Benchmark for K2TiO3 (Cmcm)

Density. Calculations give 3.04 g/cm³ with r2SCAN, 3.03 g/cm³ with r2SCAN+U, 2.94 g/cm³ with PBE, 3.09 g/cm³ with r2SCAN+rVV10 and 3.02 g/cm³ with HSE06. Measurements give 3.1 g/cm³ (orthorhombic, 298 K).

Formation energy. Calculations give -2.426 eV/atom with PBE, -2.7 eV/atom with r2SCAN+rVV10, -2.655 eV/atom with r2SCAN, -2.654 eV/atom with r2SCAN+U and -2.502 eV/atom with HSE06. Experiment gives -1610 kJ/mol, or -2.781 eV/atom (formation enthalpy).